Calculated properties

Compound & Space group & System & Method & Remark & Result \\
\hline
SnAt2 & - & sheet, two layers, parallel, At over Sn & r2SCAN meta-GGA & - & CBM depth below vacuum 3.79 eV \\
GaSe & - & sheet, two layers, turned 180°, Se over Se & r2SCAN+D4 & - & interlayer binding energy of the bilayer 0.139 J/m^2 \\
Ni$_{2}$CuSn & No. 38 & - & TM & - & density of states within about 0.4 eV of the Fermi energy 0.582 states/eV per atom \\
SrIrRhB2 & P2/c & 2 + 2 superlattice & SevenNet-l3i5 (machine-learned potential) & - & average volume per atom 15.6 Å^3/atom \\
CaLiGa3 & I-4m2 & - & DFT (PBEsol) & - & density of states within about 0.4 eV of the Fermi energy 0.355 states/eV per atom \\
TiCo$_{2}$AsP & No. 156 & superlattice with 3/3 periodicity & r2SCAN meta-GGA & - & density 6.606 g cm⁻³; average distance from each atom to its closest neighbor 2.273 Å; lattice constant a 3.678 Å; unit-cell edge length c 17.49 Å; P–neighbour distance averaged over the 4 closest atoms 2.184 Å; As–neighbour distance averaged over the 4 closest atoms 2.253 Å \\
LiSmSe2 & R-3m & - & HSE06 hybrid DFT & doubtful: the run may have ended in a false, metastable or unconverged electronic or spin state & max. atomic spin moment m$_{s}$ 5.139 Bohr magnetons \\
Li$_{2}$WS$_{3}$ & No. 167 & - & OFR2 & - & density of states within about 0.4 eV of the Fermi energy 0.538 states/eV per atom \\